First-principles data

Within r²SCAN, the (10$\bar{1}$0) surface plane of Ag$_2$Nb in P6/mmm, No. 191 is found to have a work function Φ of 4.86 eV. Within r²SCAN, the (021) surface plane of Ti$_3$Sc$_2$Si$_4$ in Pnma, No. 62 is found to have a work function Φ of 4.01 eV. Within r²SCAN, the (11$\bar{2}$1) surface plane of Th$_2$LaSi$_6$ in P6/mmm, No. 191 is found to have a work function Φ of 3.77 eV. The (201) surface plane of Ni$_3$Ca$_5$ in C2/m, No. 12 (no spin) was studied in r²SCAN, where its work function Φ equals 2.47 eV.